Calculated properties

* cubic PbCoFeMo [F-43m, No. 216]: PBEsol+SOC N(E) within ~0.2 eV of EF 0.913 states/eV per atom, largest atomic spin magnetic moment 1.434 μB, magnitude of the largest atomic orbital magnetic moment 0.062 μB
* Sc6Ga2N [Fm-3m]: HSEsol N(E) within ~0.2 eV of EF 0.712 states/eV per atom
* tetragonal ZnTiSc2 [P4/mmm, No. 123]: PBEsol N(E) within ~0.2 eV of EF 1.046 states/eV per atom, average band velocity magnitude at EF 2.025 10⁵ m/s, polycrystalline shear modulus in the Voigt-Reuss-Hill approximation 43.10 GPa, E_VRH 109.7 GPa, single-crystal elastic constant C11 127.5 GPa, single-crystal elastic constant C12 43.55 GPa
* Hf4MoPd [P4/mmm]: LDA N(E) within ~0.2 eV of EF 1.222 states/eV per atom
* tetragonal PtRuSc2 [P4/mmm, No. 123]: r²SCAN N(E) within ~0.2 eV of EF 0.234 states/eV per atom
* tetragonal ZnAu3W2 [P4/mmm, No. 123]: PBEsol N(E) within ~0.2 eV of EF 0.581 states/eV per atom, polycrystalline shear modulus in the Voigt-Reuss-Hill approximation 56.93 GPa, E_VRH 156.8 GPa, single-crystal elastic constant C11 301.2 GPa, single-crystal elastic constant C12 166.3 GPa, single-crystal elastic constant C13 183.5 GPa
* cubic NiCr2 [Fd-3m, No. 227]: AM05 N(E) within ~0.2 eV of EF 0.982 states/eV per atom
* orthorhombic Al2AgCuCo4 [Cmmm, No. 65], (001) in-plane biaxial strain of +3%: r²SCAN N(E) within ~0.2 eV of EF 0.417 states/eV per atom, DOS spin polarization near EF -16.92 %, largest atomic spin magnetic moment 1.674 μB, energy difference ΔE with respect to the unstrained lattice 18.54 meV/atom, ⟨σ∥⟩ (tension positive) 7.631 GPa
* hexagonal NiYAs [P-6m2, No. 187]: r²SCAN N(E) within ~0.2 eV of EF 0.469 states/eV per atom, average band velocity magnitude at EF 4.452 10⁵ m/s, unscreened plasma energy averaged over polarisation directions 3.927 eV, ab-plane unscreened plasma frequency 4.020 eV, c-axis Drude plasma frequency 3.734 eV, orientationally averaged ρλ figure of merit 16.46 10⁻¹⁶ Ω m²
* orthorhombic SnAl2Sr3Ge [Imm2, No. 44]: vdW-DF3-opt2 N(E) within ~0.2 eV of EF 0.308 states/eV per atom
* rhombohedral Ag3Au2 [R-3m, No. 166]: optB88-vdW N(E) within ~0.2 eV of EF 0.273 states/eV per atom
* hexagonal AlTaHfC [P-6m2, No. 187]: HSE06 N(E) within ~0.2 eV of EF 0.251 states/eV per atom
* cubic YLaCd4 [F-43m, No. 216]: HSE03 N(E) within ~0.2 eV of EF 0.671 states/eV per atom, polycrystalline shear modulus in the Voigt-Reuss-Hill approximation 28.54 GPa, E_VRH 73.09 GPa, single-crystal elastic constant C11 87.94 GPa, single-crystal elastic constant C12 39.19 GPa, single-crystal elastic constant C44 31.71 GPa
* orthorhombic Pd4NbMo [Pmmm, No. 47]: TM N(E) within ~0.2 eV of EF 0.643 states/eV per atom
* hexagonal Ga2Zr [P6/mmm, No. 191]: SOGGA N(E) within ~0.2 eV of EF 0.186 states/eV per atom
* BaCdIn3 [I-4m2], +2% uniaxial strain along [100], other dimensions held: SG4 N(E) within ~0.2 eV of EF 0.365 states/eV per atom
* tetragonal In5LiCa [P4/mmm, No. 123]: MS1 N(E) within ~0.2 eV of EF 0.459 states/eV per atom
* orthorhombic GaRh5CoMo [Pmmm, No. 47]: PBEsol N(E) within ~0.2 eV of EF 0.769 states/eV per atom
* monoclinic Al4TaTi3 [C2, No. 5]: BEEF-vdW (remark: doubtful: the average over energy may be far from the value at the Fermi level itself, and can even change the other way) N(E) within ~0.2 eV of EF 0.781 states/eV per atom
* NiSnSb [Pmn21]: MS-PBEl N(E) within ~0.2 eV of EF 0.314 states/eV per atom
* tetragonal AgMgCa [I4mm, No. 107]: HSE12s (remark: doubtful) N(E) within ~0.2 eV of EF 0.516 states/eV per atom
* trigonal SnGe4Pb [P3m1, No. 156]: HSE06 N(E) within ~0.2 eV of EF 0.058 states/eV per atom
* tetragonal Al2InTi3 [P4/mmm, No. 123]: rSCAN N(E) within ~0.2 eV of EF 0.760 states/eV per atom
* tetragonal Al3PdSr [I4mm, No. 107], [001], [110] shear strain component = +2.25%: HSE06 N(E) within ~0.2 eV of EF 0.352 states/eV per atom, energy difference ΔE with respect to the unstrained lattice 0.879 meV/atom, shearing stress 0.744 GPa
* hexagonal CuLaGe [P-6m2, No. 187]: HISS N(E) within ~0.2 eV of EF 0.420 states/eV per atom, average band velocity magnitude at EF 2.737 10⁵ m/s
* trigonal ZrTa2CN2 [P3m1, No. 156]: PBEsol N(E) within ~0.2 eV of EF 0.388 states/eV per atom, polycrystalline shear modulus in the Voigt-Reuss-Hill approximation 169.8 GPa, E_VRH 431.5 GPa, single-crystal elastic constant C11 528.3 GPa, single-crystal elastic constant C12 178.3 GPa, single-crystal elastic constant C13 234.6 GPa
* tetragonal GaRh2CaSi [I4mm, No. 107]: LAK N(E) within ~0.2 eV of EF 0.399 states/eV per atom
* monoclinic Cd2Sn2STe2Se [Pm, No. 6]: vdW-DF2 N(E) within ~0.2 eV of EF 0.203 states/eV per atom
* Ta2CO [P4/mmm], on the lattice of Zr2CO: PBEsol N(E) within ~0.2 eV of EF 0.539 states/eV per atom, average band velocity magnitude at EF 5.983 10⁵ m/s
* tetragonal Al4CuIr2Mo [P4mm, No. 99]: LDA N(E) within ~0.2 eV of EF 0.562 states/eV per atom, largest atomic spin magnetic moment 0.000 μB
* hexagonal CuLaSb [P6_3mc, No. 186], at the lattice parameters of LaPtSb: HSE06 N(E) within ~0.2 eV of EF 0.702 states/eV per atom
* hexagonal PbSc3 [P6_3/mmc, No. 194]: HISS N(E) within ~0.2 eV of EF 1.178 states/eV per atom